Calculated properties

Task: estimate the r2SCAN result for an interstitial Pt atom in 4H-SiC (remark: the spin is unsure; a lower state may be missing).
Answer: unpaired-spin count for q = +2 0.0, unpaired-spin count for q = +1 1, unpaired-spin count for q = 0 0.0 and local magnetic moment on the Pt atom in charge state +1, within its PAW sphere 0.13 μ_B

Q: What does r2SCAN give for a Pt substitutional on Ga in wurtzite GaN (No. 186) (remark: the spin is unsure)?
A: The unpaired-spin count for q = +3 is 0.0, the unpaired-spin count for q = +2 is 1, the unpaired-spin count for q = +1 is 2, the unpaired-spin count for q = 0 is 3, the unpaired-spin count for q = -1 is 2 and the unpaired-spin count for q = -2 is 1.

Task: estimate the r2SCAN result for a C substitutional on In in ordered In0.125Al0.875N (No. 8) (alloy with ordered site occupancies).
Answer: unpaired-spin count for q = +1 0.0, unpaired-spin count for q = 0 1, unpaired-spin count for q = -1 0.0 and local magnetic moment on the C atom in charge state 0, within its PAW sphere 0.44 μ_B

Q: What does r2SCAN give for a N substitutional on O in rutile (TiO2)?
A: The unpaired-spin count for q = +5 is 0.0, the unpaired-spin count for q = +4 is 1, the unpaired-spin count for q = +3 is 0.0 and the unpaired-spin count for q = -1 is 0.0.